First-principles data

r2SCAN predicts that tetragonal Co₂Ba₂O₅ [P4/mmm] has a crystallographic density Dx of 6.27 g/cm3, a cohesive energy (E_coh) of 5.05 eV atom⁻¹ and a total DOS at the Fermi energy of 0.20 per eV per atom.